Relaxed structures from a DFT study of Zr on Si's site near the interface of orthorhombic Hf0.5Zr0.5O2(100) on amorphous SiO2

They can include metastable forms and reference structures, such as a clean host or a free molecule. Learned potentials proposed many of the starting structures, and made any amorphous part.

A periodic cell (Hf25O174Si36Zr26), relaxed in HSE06:
261
Lattice="11.3069 0 0 0.0483 11.343 0 0 0 25.8547" pbc="T T T"
O 8.596 5.869 0.04
O 9.649 7.967 0.036
O 11.222 10.245 0.031
O 6.746 1.045 0.178
O 2.818 6.016 0.214
O 9.306 1.886 0.317
O 0.294 6.759 0.339
O 4.916 7.667 0.267
O 7.234 8.832 0.256
O 4.865 4.123 0.442
O 2.466 10.954 0.401
Zr 2.417 1.854 0.941
Zr 9.094 4.098 1.009
Hf 1.058 4.959 0.982
Hf 3.544 9.321 1.121
Zr 11.286 8.588 1.19
Zr 4.629 5.849 1.298
Zr 6.839 10.68 1.294
Hf 10.473 0.597 1.447
Hf 5.902 2.773 1.388
Hf 8.2 7.397 1.431
O 8.801 10.729 1.746
O 4.236 1.593 1.784
O 10.898 3.684 1.883
O 6.563 6.201 1.903
O 1.838 8.446 1.911
O 2.02 3.412 2.444
O 5.331 10.081 2.43
O 0.945 1.087 2.469
O 7.687 3.307 2.467
O 8.87 5.605 2.621
O 9.91 7.919 2.569
O 3.245 5.584 2.698
O 4.142 7.926 2.689
O 11.04 10.223 2.684
O 6.475 1.014 2.754
O 0.715 6.121 2.946
O 5.306 4.001 3.036
O 7.49 8.694 2.971
O 3.025 10.71 3.026
O 9.801 1.603 3.121
Zr 4.6 0.496 3.62
Zr 0.271 2.836 3.635
Zr 2.42 7.313 3.635
Zr 7.052 5.103 3.679
Zr 9.284 9.687 3.727
Hf 7.957 1.8 4.037
Hf 3.443 4.068 4.035
Hf 10.31 6.291 4.028
Hf 5.653 8.585 3.979
Hf 1.264 10.873 3.985
O 3.518 1.975 4.468
O 10.361 4.236 4.538
O 5.847 6.532 4.494
O 1.268 8.793 4.511
O 8.113 11.091 4.53
O 0.53 1.272 5.04
O 5.08 10.341 5.04
O 7.317 3.552 5.082
O 2.771 5.808 5.138
O 9.588 8.088 5.059
O 1.702 3.537 5.24
O 8.492 5.815 5.234
O 6.216 1.285 5.35
O 3.969 8.071 5.276
O 10.733 10.372 5.262
O 4.707 4.255 5.721
O 0.209 6.528 5.713
O 6.982 8.817 5.674
O 2.498 11.084 5.708
O 9.194 2.019 5.757
Zr 2.336 1.788 6.29
Zr 9.13 4.075 6.306
Zr 4.599 6.338 6.292
Zr 0.1 8.624 6.27
Zr 6.877 10.879 6.292
Hf 10.388 0.628 6.61
Hf 8.142 7.421 6.593
Hf 3.673 9.675 6.615
Hf 5.882 2.874 6.674
Hf 1.387 5.13 6.661
O 6.451 6.231 7.115
O 1.953 8.556 7.121
O 4.157 1.748 7.196
O 10.967 3.987 7.178
O 8.701 10.84 7.172
O 0.852 1.132 7.601
O 9.919 7.952 7.634
O 7.654 3.432 7.729
O 3.174 5.655 7.696
O 5.433 10.235 7.665
O 8.799 5.688 7.844
O 11.063 10.216 7.805
O 2.01 3.396 7.94
O 4.305 7.979 7.862
O 6.542 1.163 7.988
O 0.791 6.276 8.332
O 7.551 8.572 8.314
O 9.802 1.762 8.415
O 5.276 3.965 8.422
O 3.099 10.832 8.358
Zr 0.202 2.89 8.95
Zr 6.975 5.219 8.915
Zr 2.541 7.427 8.869
Zr 9.253 9.736 8.873
Zr 4.771 0.635 8.968
Hf 1.246 10.843 9.127
Hf 10.244 6.417 9.172
Hf 3.455 4.039 9.347
Hf 5.74 8.71 9.286
Hf 7.963 1.932 9.351
O 1.265 8.787 9.615
O 5.746 6.617 9.676
O 10.352 4.36 9.829
O 3.565 1.972 9.986
O 8.334 11.285 9.955
O 0.648 1.224 10.115
O 9.654 8.158 10.212
O 2.775 5.83 10.253
O 10.751 10.38 10.322
O 5.188 10.467 10.265
O 7.341 3.714 10.416
O 8.461 5.98 10.4
O 3.942 8.2 10.516
O 6.234 1.458 10.636
O 1.642 3.548 10.625
O 7.081 8.974 10.923
O 4.706 4.311 11.045
O 0.067 6.559 10.991
O 9.204 2.224 11.132
O 2.306 10.867 11.081
Zr 4.507 6.409 11.434
Zr 0.204 8.672 11.396
Zr 2.207 1.563 11.508
Zr 9.079 4.289 11.496
Hf 10.055 0.429 11.631
Zr 6.808 10.974 11.677
Hf 8.302 7.579 11.825
Hf 1.279 5.275 11.851
Hf 5.943 3.052 12.113
O 6.442 6.409 12.131
O 1.898 8.258 12.236
Hf 3.429 9.529 12.238
O 10.897 4.009 12.531
O 0.304 1.502 12.614
O 8.535 11.129 12.567
O 3.067 5.813 12.825
O 9.98 8.203 12.846
O 3.523 0.996 12.929
O 11.094 10.339 12.859
O 8.823 5.831 12.987
O 6.136 1.279 13.145
O 4.675 7.773 13.135
O 5.234 10.405 13.061
O 7.485 3.843 13.225
O 1.925 3.292 13.26
Si 0.313 2.885 13.425
Si 6.161 7.279 13.536
O 7.353 8.318 13.511
O 4.559 3.412 13.569
Si 4.834 0.508 13.761
O 0.863 5.879 13.765
Si 10.478 9.305 13.949
Si 7.842 5.193 14.135
O 2.815 9.877 14.114
Si 2.343 6.13 14.311
Si 3.192 3.507 14.377
O 6.516 6.065 14.59
O 0.436 8.741 14.758
O 11.097 2.688 14.892
O 9.376 9.692 15.043
Si 2 8.944 15.123
O 2.927 4.884 15.17
O 2.643 7.452 15.161
O 4.768 0.653 15.39
O 2.852 2.331 15.444
O 8.701 5.029 15.487
O 0.476 0.342 16.048
Si 11.1 1.781 16.229
Si 4.087 1.805 16.338
O 9.618 7.394 16.348
O 5.016 3.14 16.481
Si 9.38 8.998 16.517
O 9.538 1.555 16.59
O 1.946 9.576 16.629
Si 9.412 5.84 16.709
O 10.781 5.055 17.069
Si 0.714 10.485 17.144
O 7.463 3.073 17.175
O 7.97 9.269 17.246
O 10.631 9.66 17.327
O 0.514 2.665 17.372
Si 6.018 3.568 17.669
Si 8.655 2.195 17.777
O 3.686 1.37 17.851
Si 11.02 3.851 18.131
O 6.079 5.133 18.069
O 8.589 5.737 18.087
O 9.632 3.164 18.638
O 1.067 11.194 18.558
O 7.979 1.022 18.651
Zr 6.877 9.153 18.887
O 5.556 2.756 18.984
Si 7.268 5.784 18.987
Si 4.245 1.875 19.31
O 4.94 9.15 19.301
O 0.546 4.357 19.386
O 7.044 7.32 19.363
O 1.037 6.949 19.796
O 10.094 0.272 19.885
Si 8.509 0.342 20.024
Si 0.297 10.995 19.965
O 4.728 0.597 20.151
O 0.162 9.411 20.166
O 7.832 10.26 20.174
O 3.261 2.715 20.299
O 7.419 4.97 20.377
Si 1.058 5.452 20.42
Si 1.172 8.292 20.695
O 2.679 8.857 20.669
Si 4.289 8.869 20.746
O 2.57 5.143 20.851
O 1.01 0.373 21.175
O 8.177 1.313 21.245
O 5.01 4.395 21.19
Si 3.493 3.943 21.372
O 4.85 7.516 21.433
Si 4.668 0.247 21.736
Si 6.507 4.675 21.682
O 0.152 5.44 21.762
O 4.799 9.996 21.803
O 0.67 7.976 22.19
O 3.283 0.706 22.373
O 7.081 3.379 22.432
O 5.872 0.998 22.498
Si 7.275 1.789 22.462
Si 1.693 0.695 22.583
O 6.434 5.91 22.721
Si 0.31 6.576 22.908
Si 5.328 7.076 22.911
O 3.245 3.694 22.962
O 1.286 2.14 23.188
O 10.253 6.637 23.743
O 1.33 10.922 23.693
O 8.111 1.463 23.81
O 4.049 6.631 23.773
O 6.057 8.271 23.753
O 1.55 6.29 23.882
Si 2.431 2.879 24.114
Si 2.763 6.963 24.73
O 3.269 1.787 24.948
O 2.624 8.493 25.217
Si 7.929 1.907 25.323
Si 10.126 6.403 25.342
Si 5.837 8.694 25.277
Si 1.169 11.093 25.276
O 1.823 3.604 25.485
O 10.64 4.77 25.597
O 7.422 3.395 25.705
O 5.189 10.119 25.687
O 0.592 1.209 25.798

A periodic cell (Hf25O174Si36Zr26, charge -1, net moment 1 μB), relaxed in HSE06:
261
Lattice="11.3069 0 0 0.0483 11.343 0 0 0 25.8547" pbc="T T T"
O 8.597 5.861 0.034
O 9.651 7.958 0.037
O 11.227 10.23 0.026
O 6.747 1.034 0.175
O 2.821 6.009 0.21
O 9.309 1.879 0.315
O 0.302 6.757 0.331
O 4.916 7.658 0.27
O 7.235 8.827 0.253
O 4.87 4.123 0.429
O 2.467 10.949 0.404
Zr 2.41 1.846 0.952
Zr 9.094 4.092 1.013
Hf 1.061 4.96 1
Hf 3.545 9.322 1.143
Zr 11.287 8.579 1.198
Zr 4.628 5.84 1.309
Zr 6.84 10.672 1.305
Hf 5.895 2.769 1.385
Hf 8.198 7.39 1.432
Hf 10.471 0.588 1.452
O 8.802 10.724 1.739
O 4.231 1.589 1.781
O 10.899 3.674 1.878
O 6.564 6.194 1.897
O 1.839 8.437 1.908
O 2.014 3.4 2.441
O 5.326 10.069 2.434
O 0.945 1.076 2.467
O 7.681 3.298 2.46
O 8.867 5.596 2.614
O 9.906 7.911 2.569
O 6.467 1.006 2.747
O 3.224 5.572 2.687
O 4.139 7.912 2.693
O 11.037 10.215 2.682
O 0.706 6.114 2.934
O 5.297 4.008 3.017
O 7.486 8.69 2.962
O 3.024 10.698 3.018
O 9.797 1.596 3.113
Zr 4.599 0.489 3.632
Zr 0.264 2.826 3.642
Zr 2.418 7.305 3.648
Zr 7.051 5.096 3.682
Zr 9.284 9.677 3.737
Hf 7.951 1.792 4.039
Hf 3.437 4.061 4.038
Hf 10.305 6.282 4.031
Hf 5.653 8.574 3.989
Hf 1.263 10.861 3.992
O 3.514 1.969 4.459
O 10.355 4.227 4.524
O 5.845 6.522 4.484
O 1.264 8.784 4.504
O 8.105 11.081 4.519
O 0.524 1.262 5.037
O 5.075 10.331 5.041
O 7.309 3.543 5.072
O 2.765 5.798 5.13
O 9.581 8.077 5.055
O 1.698 3.527 5.234
O 8.489 5.803 5.226
O 6.207 1.274 5.336
O 3.966 8.059 5.275
O 10.733 10.359 5.26
O 9.188 2.007 5.74
O 4.704 4.246 5.705
O 0.21 6.521 5.696
O 6.981 8.807 5.666
O 2.502 11.077 5.697
Zr 2.329 1.782 6.3
Zr 9.123 4.064 6.311
Zr 4.596 6.327 6.303
Zr 0.09 8.611 6.284
Zr 6.873 10.873 6.298
Hf 10.382 0.62 6.616
Hf 8.136 7.407 6.602
Hf 3.667 9.666 6.623
Hf 5.872 2.866 6.679
Hf 1.378 5.122 6.667
O 6.446 6.221 7.106
O 1.946 8.553 7.11
O 4.151 1.732 7.187
O 10.964 3.974 7.154
O 8.699 10.819 7.155
O 0.857 1.11 7.595
O 9.911 7.938 7.631
O 7.649 3.421 7.716
O 3.164 5.65 7.684
O 5.434 10.22 7.667
O 8.799 5.673 7.833
O 11.056 10.206 7.805
O 1.998 3.393 7.94
O 4.292 7.969 7.858
O 6.536 1.151 7.968
O 0.776 6.286 8.31
O 7.541 8.553 8.304
O 3.098 10.824 8.35
O 9.796 1.756 8.376
O 5.252 3.956 8.396
Zr 6.988 5.2 8.931
Zr 2.526 7.415 8.873
Zr 9.243 9.713 8.875
Zr 4.781 0.617 8.976
Zr 0.174 2.902 8.966
Hf 1.245 10.85 9.123
Hf 10.232 6.376 9.207
Hf 5.733 8.687 9.293
Hf 7.965 1.923 9.354
Hf 3.453 4.026 9.351
O 1.279 8.801 9.609
O 5.721 6.598 9.671
O 10.386 4.368 9.809
O 8.31 11.254 9.919
O 3.567 1.957 9.971
O 0.635 1.224 10.12
O 2.762 5.816 10.238
O 9.657 8.147 10.218
O 5.163 10.442 10.274
O 10.749 10.376 10.315
O 7.245 3.685 10.371
O 8.401 5.992 10.392
O 3.923 8.187 10.51
O 6.237 1.415 10.625
O 1.657 3.529 10.637
O 7.08 8.961 10.9
O 4.686 4.304 11.05
O 0.122 6.599 10.964
O 9.237 2.186 11.055
O 2.308 10.878 11.074
Zr 4.49 6.396 11.428
Zr 0.215 8.682 11.389
Zr 2.214 1.568 11.504
Hf 10.084 0.436 11.62
Zr 8.985 4.251 11.583
Zr 6.822 10.952 11.669
Hf 1.237 5.255 11.849
Hf 8.312 7.564 11.827
Hf 5.986 3.07 12.1
O 6.414 6.419 12.149
Hf 3.442 9.539 12.233
O 1.897 8.296 12.259
O 10.905 3.998 12.539
O 8.55 11.14 12.546
O 0.318 1.497 12.629
O 3.035 5.82 12.809
O 9.994 8.217 12.842
O 3.533 1.013 12.927
O 11.11 10.351 12.867
O 6.16 1.296 13.136
O 8.781 5.92 13.059
O 4.647 7.804 13.117
O 5.24 10.426 13.065
O 1.932 3.291 13.269
O 7.433 3.913 13.311
Si 0.323 2.886 13.429
Si 6.14 7.335 13.524
O 7.32 8.386 13.468
O 4.574 3.425 13.573
Si 4.853 0.538 13.748
O 0.842 5.889 13.767
Si 10.486 9.315 13.944
O 2.828 9.898 14.122
Si 7.803 5.27 14.186
Si 2.327 6.141 14.296
Si 3.205 3.525 14.366
O 6.49 6.171 14.634
O 0.436 8.764 14.778
O 11.106 2.692 14.901
O 9.38 9.693 15.044
Si 2.009 8.957 15.116
O 2.925 4.902 15.159
O 2.637 7.46 15.151
O 4.793 0.685 15.383
O 2.87 2.36 15.456
O 8.653 5.077 15.548
O 0.504 0.352 16.052
Si 11.12 1.786 16.232
Si 4.112 1.832 16.331
O 9.643 7.413 16.39
O 5.038 3.167 16.497
Si 9.396 9.016 16.523
O 9.561 1.55 16.604
O 1.96 9.577 16.635
Si 9.419 5.861 16.741
O 10.786 5.054 17.071
Si 0.735 10.493 17.144
O 7.486 3.077 17.19
O 7.985 9.283 17.26
O 10.639 9.69 17.335
O 0.531 2.668 17.38
Si 6.044 3.582 17.681
O 3.714 1.388 17.848
Si 8.676 2.195 17.785
Si 11.034 3.854 18.133
O 6.119 5.145 18.089
O 8.636 5.759 18.147
O 1.083 11.202 18.562
O 7.993 1.022 18.656
O 9.652 3.162 18.651
Zr 6.887 9.16 18.892
O 5.579 2.771 18.999
Si 7.298 5.797 19.018
Si 4.266 1.886 19.308
O 4.947 9.145 19.3
O 0.563 4.363 19.387
O 7.061 7.333 19.39
O 1.056 6.951 19.799
O 10.103 0.27 19.895
Si 8.519 0.348 20.031
Si 0.31 10.998 19.965
O 4.741 0.602 20.147
O 0.176 9.412 20.161
O 7.835 10.269 20.186
O 3.28 2.72 20.303
O 7.436 4.98 20.407
Si 1.071 5.455 20.424
Si 1.181 8.294 20.699
O 2.689 8.858 20.682
Si 4.3 8.868 20.748
O 2.581 5.143 20.861
O 1.019 0.372 21.179
O 8.187 1.327 21.247
O 5.021 4.401 21.205
Si 3.504 3.943 21.383
O 4.861 7.515 21.436
Si 4.678 0.249 21.732
Si 6.515 4.68 21.704
O 0.158 5.444 21.76
O 4.816 9.999 21.796
O 0.663 7.979 22.188
O 3.292 0.7 22.369
O 5.88 1.001 22.494
Si 7.284 1.791 22.469
O 7.086 3.381 22.451
Si 1.702 0.693 22.589
O 6.44 5.916 22.74
Si 0.312 6.578 22.911
Si 5.33 7.08 22.92
O 3.253 3.689 22.97
O 1.294 2.141 23.186
O 10.255 6.631 23.743
O 1.338 10.919 23.694
O 8.118 1.453 23.812
O 4.049 6.629 23.77
O 6.051 8.28 23.757
O 1.558 6.295 23.874
Si 2.435 2.876 24.125
Si 2.767 6.964 24.735
O 3.269 1.777 24.95
O 2.631 8.494 25.216
Si 7.931 1.897 25.328
Si 10.129 6.397 25.345
Si 5.832 8.691 25.287
Si 1.172 11.083 25.28
O 1.824 3.599 25.491
O 10.644 4.767 25.601
O 7.423 3.386 25.7
O 5.186 10.115 25.696
O 0.589 1.199 25.794
